Calculated properties

We ran GFN1-xTB (tight binding) on ZrPt$_2$Se$_6$ (P$\bar{3}$m1, #164) (+2% axial strain along [1$\bar{1}$00] at fixed cross-section) (remark: doubtful: it relaxed to a cell whose proportions differ from the given one's by over 8%) and found that its N(E) within ~0.2 eV of E$_F$ is 0.467 states/eV per atom, its E(ε) − E(0) is 1.863 meV per atom and its axial stress under uniaxial loading (tensile positive) is 1.385 GPa. When Pb$_2$WReO$_6$ (Fm$\bar{3}$m, #225) is calculated with SCAN, the N(E) within ~0.2 eV of E$_F$ is 0.229 states/eV per atom, the spin polarisation in the vicinity of the Fermi level is -81.62 % and the largest on-site spin moment is 1.641 Bohr magnetons. When Pd$_2$Ni$_2$GeSi$_3$ (Pm, #6) ((001)-plane biaxial strain: +3%) is calculated with DFT-PBEsol, the N(E) within ~0.2 eV of E$_F$ is 0.263 states/eV per atom, the E(ε) − E(0) is 15.11 meV per atom and the mean in-plane stress (negative in compression) is 6.055 GPa. When ZrW$_3$Si$_4$ (Pmm2, #25) is calculated with BLYP, the N(E) within ~0.2 eV of E$_F$ is 0.421 states/eV per atom. When gamma-TiAl (P4/mmm) (on the lattice of TiGa) is calculated with rSCAN, the N(E) within ~0.2 eV of E$_F$ is 0.787 states/eV per atom and the ⟨v$_F$⟩ is 4.108 10⁵ m/s. We ran AM05 on CdSn$_3$S$_3$Te (Pmm2, #25) (remark: doubtful) and found that its N(E) within ~0.2 eV of E$_F$ is 0.103 states/eV per atom. When Yb2RbTlS2Se2 (R3m) (-3.6% biaxial strain in the (0001) plane) is calculated with RPBE (remark: doubtful), the N(E) within ~0.2 eV of E$_F$ is 0.706 states/eV per atom. We ran r2SCAN+rVV10 on WC-type molybdenum mononitride (P$\bar{6}$m2, #187) and found that its N(E) within ~0.2 eV of E$_F$ is 0.513 states/eV per atom and its ⟨v$_F$⟩ is 6.635 10⁵ m/s. We ran r2SCAN+rVV10 on L12 NbRu$_3$ (at p = 10 GPa) and found that its N(E) within ~0.2 eV of E$_F$ is 0.995 states/eV per atom and its ⟨v$_F$⟩ is 5.407 10⁵ m/s. When Ga5AsSb4 (P4/mmm) is calculated with DFT-PBE, the N(E) within ~0.2 eV of E$_F$ is 0.533 states/eV per atom. When TaWCN (Pmm2, #25) ((001)-plane biaxial strain: +2%, cell clamped out of plane) is calculated with optB88-vdW, the N(E) within ~0.2 eV of E$_F$ is 0.069 states/eV per atom. We ran PBE+SOC on hcp aluminum (P6$_3$/mmc, #194) and found that its N(E) within ~0.2 eV of E$_F$ is 0.408 states/eV per atom and its ⟨v$_F$⟩ is 15.06 10⁵ m/s. When Na2PdH2 (I4/mmm) is calculated with DFT-PBEsol, the N(E) within ~0.2 eV of E$_F$ is 0.083 states/eV per atom, the Drude ħω_p (rms average over x, y and z) is 2.503 eV, the in-plane Drude plasma frequency is 3.018 eV, the Drude plasma frequency for light polarized along c is 0.761 eV, the direction-averaged ρλ is 51.39 10⁻¹⁶ Ω m² and the in-plane ρ$_0$ × λ (⊥ c) is 35.36 10⁻¹⁶ Ω m². When MnS (P63/mmc) (at 20 GPa) is calculated with DFT-PBE, the N(E) within ~0.2 eV of E$_F$ is 0.423 states/eV per atom, the ⟨v$_F$⟩ is 2.809 10⁵ m/s and the largest on-site spin moment is 2.231 Bohr magnetons. In the lab, MnS (α, Fm-3m) at ambient pressure shows an ordered moment of 5 μB (for Mn, low temperature, neutron diffraction). When Cu$_4$Co$_3$Ni (P4/mmm, #123) is calculated with DFT-PBEsol, the N(E) within ~0.2 eV of E$_F$ is 1.117 states/eV per atom, the spin polarisation in the vicinity of the Fermi level is -64.89 % and the largest on-site spin moment is 1.725 Bohr magnetons. We ran DFT-PBE on rutile vanadium dioxide (P4$_2$/mnm, #136) ((001)-plane biaxial strain: +0.5%) (remark: doubtful) and found that its N(E) within ~0.2 eV of E$_F$ is 0.848 states/eV per atom. When 1T-PtSe2 (P-3m1) (-3% biaxial strain in the (0001) plane) is calculated with DFT (LDA), the N(E) within ~0.2 eV of E$_F$ is 0.257 states/eV per atom. When InBAsSb (R3m) (at 1 GPa) is calculated with SCAN, the N(E) within ~0.2 eV of E$_F$ is 0.321 states/eV per atom. We ran DFT-PBE on orthorhombic platinum silicide ((001)-plane biaxial strain: -3.6%) (remark: doubtful: the k-mesh, or the interpolation on it, may be too coarse) and found that its N(E) within ~0.2 eV of E$_F$ is 0.245 states/eV per atom. We ran DFT-r2SCAN on TiNb$_3$Mo$_2$C$_3$ (P3m1, #156) and found that its N(E) within ~0.2 eV of E$_F$ is 0.503 states/eV per atom. When cubic Pt$_3$Al (under uniaxial strain of +3% in the [110] direction) is calculated with RPBE, the N(E) within ~0.2 eV of E$_F$ is 0.675 states/eV per atom and the ⟨v$_F$⟩ is 3.842 10⁵ m/s. We ran RPBE on CdHgTe$_2$ (P$\bar{6}$m2, #187) (remark: doubtful) and found that its N(E) within ~0.2 eV of E$_F$ is 0.188 states/eV per atom. When Cu$_3$AuBr$_4$ (I4/mmm, #139) is calculated with DFT-PBEsol (remark: doubtful), the N(E) within ~0.2 eV of E$_F$ is 0.302 states/eV per atom. We ran DFT-PBEsol on SnSb (tin antimonide) (P6/mmm, #191) (at p = 6 GPa) and found that its N(E) within ~0.2 eV of E$_F$ is 0.472 states/eV per atom and its ⟨v$_F$⟩ is 14.26 10⁵ m/s.